Relaxed structures from a DFT study of the gas-phase ligand exchange AlH(CH3)2 + Si(CH3)3(N(CH3)2) → Al(N(CH3)2)(CH3)2 + SiH(CH3)3

They can include metastable forms and fragments. Learned potentials proposed many of the starting structures.

The reactants' complex (1 Al, 7 C, 22 H, 1 N and 1 Si atoms, singlet), relaxed in ωB97X-D3(BJ):
32
pbc="F F F"
Al -0.781 -0.415 -1.611
C 0.408 -1.874 -2.22
H 0.763 -2.574 -1.446
H 1.297 -1.492 -2.753
H -0.148 -2.484 -2.956
C -1.05 0.977 -2.993
H -0.112 1.465 -3.317
H -1.464 0.491 -3.895
H -1.759 1.776 -2.716
H -2.105 -0.858 -0.801
C 1.664 0.564 -0.467
H 2.243 1.233 0.19
H 2.07 -0.453 -0.395
H 1.78 0.904 -1.507
N 0.231 0.564 -0.1
C -0.27 1.957 -0.064
H 0.155 2.514 0.789
H 0.004 2.472 -0.994
H -1.365 1.957 0.016
Si -0.047 -0.248 1.5
C 1.253 0.39 2.687
H 2.265 0.041 2.429
H 1.271 1.49 2.745
H 1.022 0.014 3.697
C 0.139 -2.087 1.316
H -0.635 -2.508 0.66
H 1.125 -2.373 0.922
H 0.033 -2.542 2.314
C -1.734 0.215 2.132
H -2.513 -0.009 1.389
H -1.941 -0.382 3.035
H -1.799 1.277 2.415
